Calculated properties

With PBEsol (partly with r2SCAN force constants) + T-matrix and Boltzmann transport, we obtain for P_Si in beta-trisilicon tetranitride (space group P6₃/m, no. 176) (q = -3, P relaxed off-site to a vacancy–interstitial-like geometry, no electron–phonon scattering, defect density 1e20 cm⁻³, isotropic average) (remark: the same calculation in r2SCAN missed its lab check on dopants that give free carriers; the defect's scattering is probably a little low; may not be converged in the phonon mesh; this method makes the pure crystal's conductivity far too high) a κ_L (300 K, defect IFC perturbation only) of 68.4 W m⁻¹ K⁻¹.

Calculations on layered hexagonal (held flat) AlN with Mg on 25% of the cation sites and Zr on 25% of the cation sites, with the dopants confined to every second basal plane (Al₂₄Mg₁₂Zr₁₂N₄₈ cell at its equilibrium lattice parameters) with GGA-PBEsol (remark: not checked against measurements) yield a lattice parameter a of 3.503 Å and a lattice parameter c of 4.375 Å.

With r2SCAN-D4//ωB97X-D3(BJ), we obtain for the metathesis reaction Ti(CH₃)Cl₃ + AlI₃ → TiCl₃I + Al(CH₃)I₂ in the gas phase (remark: not checked against measurements) a 298 K reaction enthalpy of -23.5 kJ mol⁻¹.

Calculations on the band of the O-H stretch of OH bonded to Hf (the 3rd highest in wavenumber of 3 such; one mode per cell) at the reacting site before the step Hf-O-H* + Ti(OMe)4 → Hf-O-Ti(OMe)3* + MeOH (earlier: HfCl4 binds at O-H and loses Cl as HCl, then H2O replaces the grafted group's Cl with OH, releasing HCl (three times)) on Q³ α-cristobalite SiO₂(101) surface (4.9 SiOH nm⁻²) (A_cell = 1.6 nm²) with GGA-PBEsol yield a mean bond distance of the stretching bonds of 0.973 Å.

With HSE, we obtain for the Al_Hf-Zr_Hf complex in monoclinic hafnium dioxide (charge 0, spin 1/2, about C1 symmetry, nucleus: Al with 6 O at 1.85 to 2.12 Å, part of the defect, 2.12 Å from the atom with the most spin) (remark: a lower, rearranged state exists; the isotropic part lacks core polarization) a ²⁷Al Fermi contact coupling A_iso of -14.4 MHz and a b(²⁷Al) = (A_∥ − A_iso)/2 of 0.84 MHz.

With r²SCAN, we obtain for a free-standing (112̄0) slab, 1.13 nm thick, of molybdenum monophosphide (MoP) (space group P6̄m2, no. 187) (7 layers of atoms, upper face decorated with ordered fluorine adatoms at an areal density of 5.6 nm⁻²) (remark: magnetic here, unlike the bulk, perhaps spuriously) a relaxed interlayer distance between layers 1 and 2 from the top of 1.595 Å, a relaxed interlayer distance between layers 2 and 3 from the top of 1.598 Å and a relaxed interlayer distance between layers 3 and 4 from the top of 1.627 Å.

Calculations on Crᵢ diffusion in niobium metal (Nb) (space group Im3̄m, no. 229) with RPBE on r2SCAN geometries (remark: the same calculation in r2SCAN missed its lab check) yield a height of the highest saddle point above the substitutional configuration of the diffusing atom of 2.62 eV.

With binary-encounter-Bethe (BEB) theory on G0W0 levels//ωB97X-D3(BJ), we obtain for gaseous SnMe(OH)2 (name: dihydroxo(methyl)tin) (remark: not checked against measurements) a total electron impact ionisation cross-section at 10 eV of 0.165 Å², a total electron impact ionisation cross-section at 12 eV of 0.515 Å², a total electron impact ionisation cross-section at 15 eV of 1.73 Å², a total electron impact ionisation cross-section at 20 eV of 4.26 Å², a total electron impact ionisation cross-section at 30 eV of 7.75 Å² and a total electron impact ionisation cross-section at 50 eV of 10.7 Å².